Simulation summary

crystal & symmetry & system & method & result \\
\hline
FePt$_{2}$Ni$_{9}$ & Cmmm, #65 & - & PBE & net spin moment 0.8 μ_B/atom \\
Sb$_{3}$GaSe$_{4}$Te$_{2}$ & - & 2D sheet, +1% biaxial strain in its plane & PBE & strain energy E$_{s}$ 0.773 meV atom⁻¹; average in-plane stress σ$_{2D}$ (+ tensile, − compressive) 0.419 N/m \\
aluminium vanadate & I$\bar{4}$m2, #119 & -0.5% biaxial strain in the (100) plane & PBE0 & calculated minimum vertical band gap 2.539 eV \\
SrMgH$_{4}$ & Cmc2$_{1}$, #36 & at 4 GPa & SevenNet-l3i5 (machine-learned potential) & V/N 11 Å3/atom \\